Calculated properties

r²SCAN+D3(BJ)-ATM predicts that Ba3 Lu2 O7 [I4/mmm, #139] has a cell volume per atom of 16.6 A^3/atom.

PET-MAD-S 1.6 (machine-learned potential) gives Al1 B4 Ti1 [P6/mmm, #191] ((1+1) SL) a single-crystal elastic constant C44 of 43.00 GPa, a ν (Hill average) of 0.263, a longitudinal wave velocity of the polycrystalline aggregate of 9.416 km s⁻¹, a transverse wave speed c_T in a polycrystalline solid of 5.341 km s⁻¹ and an elastic Debye temperature θ_D of 870.4 K.